Computed values

LAK on r2SCAN geometries gives an In atom (bonded to 5 O at 2.11 to 2.17 Å) in In2O3 in the amorphous phase (defect-free quenched configuration #4) (remark: such values missed their lab check, which had only other elements; a learned potential made the glass) a quadrupole coupling C_Q of ¹¹⁵In of 277 MHz. LDA on r2SCAN geometries gives 1/3[-12-10](10-10) slip in AlN (#186) (interplanar spacing at the slip plane 1.78 Å, 2% biaxial compressive strain in the slip plane) (remark: not checked against measurements) a unstable stacking fault energy (relaxed only along the normal) of 2247 mJ/m². HSE06 ΔSCF on r2SCAN+rVV10 geometries gives a surface O atom (bonded to Al, and to Mo of the adsorbate; 2.1 Å below the adsorbate-free surface's top heavy atom) beside intact adsorbed MoF6 on non-crystalline Al2O3 carrying 7.2 OH per nm² of surface (coverage 0.90 × 10¹⁴ cm⁻²) (remark: its lab check passed, but had no case like this; one small patch, and a learned potential made the glass; the surface is metastable, as it has a lower form; includes a rearrangement of the slab; at best metastable, as a reacted form is lower; a bond of the surface opens) a core-level O 1s binding energy (from the vacuum level of the adsorbate-free surface, calibrated to one measured line) of 536.76 eV and a core-level O 1s binding-energy shift (relative to the substrate's own line) of 0.77 eV. r2SCAN meta-GGA predicts that an O atom (bonded to 3 In; to 4 In without the defect; 2.99 Å from the defect) at interstitial H (charge +1; as a hydroxyl; nearest metals In at 2.5 Å, In at 2.7 Å, In at 2.8 Å, In at 2.8 Å and In at 2.9 Å) in amorphous ternary oxide containing indium and zinc in a mole ratio of 5 to 1 (remark: such values missed their lab check; a learned potential made the glass; the sign means little, as η is near 1) has a quadrupole coupling C_Q of ¹⁷O of 2.26 MHz and a field-gradient asymmetry η of 0.96. rev-vdW-DF2 predicts that the band of the bend of SiH bonded to three C (2 modes per cell) at the reacting site before the step Cl* + H* → HCl(g) (at two neighbouring top atoms (Si-Cl and Si-H)) on otherwise H-covered 4H-SiC(0001) (1.0 nm² cell) (remark: less sure, as it couples to atoms that were held) has a harmonic wavenumber (intensity-weighted mean) of 763 cm-1. r2SCAN meta-GGA predicts that an O atom (bonded to 3 In; 2.88 Å from the defect) at interstitial H (charge -1; as H on metal; nearest metals Zn at 1.6 Å, In at 2.1 Å, In at 2.3 Å, Zn at 2.6 Å and Zn at 3.1 Å) in amorphous ternary oxide containing indium and zinc in a mole ratio of 1 to 1 (remark: such values missed their lab check; a learned potential made the glass; usually not the lowest form at this charge; includes a lasting rearrangement of the glass) has a quadrupole coupling C_Q of ¹⁷O of 4.29 MHz and a field-gradient asymmetry η of 0.48. transition-state theory on optB88-vdW//r2SCAN+rVV10 predicts that the reaction [C4H9S]* + HfCl4 → Cl* + [C4H9S]HfCl3 at a full inhibitor layer of butanethiol (bound by BuSH → C4H9S* + H*; 0.7 per nm²) on dried a-SiO2 with strained, exposed Si sites and 1.4 free OH/nm² (A = 1.45 nm², P = 10 Pa) (remark: not checked against measurements; one patch of a glass that a learned potential made; the slab has a lower form; with estimated vibrations) has a log10 of the rate constant of the reaction from the adsorbed state in s⁻¹ (250 °C) of -2.2. r2SCAN-D4//ωB97X-D3(BJ) predicts that the product complex of the gas-phase ligand exchange GeCl4 + Al(C2H5)3 → GeCl3CH2CH3 + Al(C2H5)2Cl (singlet) (remark: not checked against measurements) has an enthalpy at 298 K relative to the separated reactants of -179.4 kJ/mol.